Computed values

formula & space group & case & method & remark & result \\
\hline
(10$\bar{1}$0) face of AlN whose topmost Al atoms each carry one NH$_{2}$ and whose topmost N atoms each carry one H & - & band of the N-C stretch of CH2 bonded to C and N (mixed with the N-C stretch of CH3 bonded to N; skeletal bend at Hf bonded to five N; one mode per cell) at the reacting site after the step N-H* + Hf(NEtMe)4 → N-Hf(NEtMe)3* + HNEtMe, 0.9 nm² cell & rev-vdW-DF2 & not checked against measurements; the product may have lower forms & infrared intensity per cell for polarization perpendicular to the surface 13 km/mol \\
fragmentation of an isolated InCl$_{2}$(NSi$_{2}$H$_{6}$) molecule into InCl$_{2}$⁻ and NSi$_{2}$H$_{6}$ upon electron attachment & - & - & ωB97M-V//ωB97X-D3(BJ) & not checked against measurements & 0 K thermochemical threshold energy -0.08 eV \\
the reaction Al(hfac)(CH3)* → Al(CH3)* + hfac* on Rh(111) & - & hfac: hexafluoroacetylacetonate & optB88-vdW//rev-vdW-DF2 & the same calculation in rev-vdW-DF2 missed its lab check & activation barrier relative to the adsorbed reactant 1.29 eV \\
Sr/Ti co-substituted wurtzite AlN with cation-site fractions of 4.17% Sr and 4.17% Ti & - & stress-free, one quasi-random Al44Sr2Ti2N48 cell & HSE06 & the same calculation in r2SCAN+rVV10 missed its lab check & high-frequency relative permittivity ε$_{∞}$ perpendicular to c 4.37; ε$_{∞}$ parallel to c 4.56 \\
the product complex of the gas-phase silylation RhCl3 + Si2H6 → Rh(SiH3)Cl2 + SiH3Cl & - & singlet & ωB97X-D3(BJ) & - & Si–Cl separation for the bond created by the reaction 2.01 Å; Si-Cl Mayer bond order (bond formed by the reaction) 1.26 \\
a-Ga$_{2}$O$_{3}$ & - & O atom (bonded to 4 Ga; 3.04 Å from the defect) at interstitial H (charge -1; as H on metal; nearest metals Ga at 1.5 Å, Ga at 3.0 Å, Ga at 3.1 Å, Ga at 3.1 Å and Ga at 3.2 Å) & HSE06 on r²SCAN geometries & such values missed their lab check; a learned potential made the glass; usually not the lowest form at this charge & nuclear quadrupole coupling constant C_Q of ¹⁷O 4.38 MHz \\
ferroelectric orthorhombic ZrO$_{2}$ & - & Ar$_{\mathrm{i}}$ & r²SCAN with HSE06 band edges & the carriers may be the host's own; a lower state may be missing; a charge may not be stable; the host's gap may be too narrow; the carriers probably lie mostly on the host's atoms & E(−/0) - E$_{VBM}$ 4.56 eV; E$_{CBM}$ - E(−/0) 0.94 eV; E(2−/−) - E$_{VBM}$ 4.79 eV; E$_{CBM}$ - E(2−/−) 0.71 eV \\
CHCHCHCHCH* → CHCHCHCCH* + H* on the Si-terminated (10$\bar{1}$1) surface of hexagonal MoSi$_{2}$ & - & - & RPBE//rev-vdW-DF2 & not checked against measurements & reaction energy relative to isolated adsorbed species, without coadsorbate interactions 0.08 eV \\
amorphous Si$_{42}$C$_{10}$O$_{64}$ cell representing H-free SiOC with 9 at.% C & - & one NO molecule, at one cell's bottleneck, in a ring of 10 Si, 1 C and 9 O atoms, centred 2.35 Å from the nearest atom of the undisturbed glass, closest contact N to O 2.46 Å & transition-state theory on r²SCAN+rVV10 & not checked against measurements; the glass is a bond-switching model; the search can miss sites where the gas takes an electron or reacts; uncertain by an order of magnitude or more; a real film may be far more permeable & common logarithm of that cell's permeation coefficient in mol/(m s Pa) for a dilute gas at 25 °C -20.8; common logarithm of that cell's permeation coefficient in mol/(m s Pa) for a dilute gas at 200 °C -18.8; common logarithm of that cell's permeation coefficient in mol/(m s Pa) for a dilute gas at 400 °C -17.7; common logarithm of that cell's permeation coefficient in mol/(m s Pa) for a dilute gas at 900 °C -16.5 \\
HfZrO$_{4}$ & No. 7 & H$_{\mathrm{i}}$–F$_{\mathrm{O}}$ pair, polar orthorhombic phase, Hf and Zr in alternate (001) planes, charge -2, at a 3-fold site of O, C1 symmetry & PBEsol at r²SCAN's lattice & - & shortest defect bond length d_H-Zr from a single-k-point calculation in the 96-site supercell 1.919 Å; F-Hf bond distance at the defect in the 96-site cell with one k-point 2.184 Å \\
polar orthorhombic Hf$_{0.5}$Zr$_{0.5}$O$_{2}$ (space group 29) with a cation-site Ti fraction of 6.25% & - & stress-free, one quasi-random Hf15Zr15Ti2O64 cell, uniform polarization reversal through the tetragonal structure & r²SCAN+rVV10 & - & mean anion–cation relative displacement 0.567 Å; mean effective charge of an anion over its switching displacement -1.96 e \\
loss of one Br atom from adsorbed SiBr$_{4}$ to the surface, forming SiBr$_{3}$* and Br*, on Si-terminated NbSi$_{2}$(10$\bar{1}$2) & - & - & RPBE//rev-vdW-DF2 & - & E$_{TS}$ − E(gas-phase reactant) 0.82 eV \\